CaMn2PAs [I4mm] was studied in MACE-MPA-0 (machine-learned potential) (remark: doubtful: it relaxed to a cell whose proportions differ from the given one's by over 8%; without LO-TO splitting), where its top zone-centre optical mode equals 342 cm-1.
Experiment gives HfO2 (phase not stated) a Poisson's ratio of 0.2. rutile HfO2 was studied in DFT (PBEsol), where its elastic tensor component C44 equals 106.1 GPa and its ν_VRH equals 0.298.
Co3Ni3Cu2 [Pmm2] (under biaxial strain of +2% in the (100) plane) was studied in EAM (force field), where its strain energy equals 8.145 meV per atom and its ⟨σ∥⟩ (tension positive) equals 5.547 GPa.
KGaF4 [I-4m2] was studied in DFT-LDA, where its theoretical minimum vertical band gap equals 5.154 eV.
Within DFT (PBE), WMoN2 [Pmm2] (-1% uniaxial strain along [001]) is found to have a unit-cell edge length a of 2.877 Å, a b-axis length of 2.888 Å, a unit-cell edge length c of 4.930 Å, a mass density of 12.47 g cm⁻³, a mean nearest-neighbor separation of 2.177 Å and a d_min(W–first shell) of 2.157 Å.
GaAl2B3N6 [Amm2] was studied in DFT-LDA, where its formation energy per atom equals -0.55 eV atom⁻¹.
Within r2SCAN meta-GGA, NaSr2SiI [P4mm] (remark: without LO-TO splitting) is found to have a top zone-centre optical mode of 276 cm-1.
Within DFT (PBEsol), TaSbO5 [Pm] (remark: doubtful: it includes the strain energy of another functional's geometry) is found to have a formation energy per atom of -2.06 eV atom⁻¹.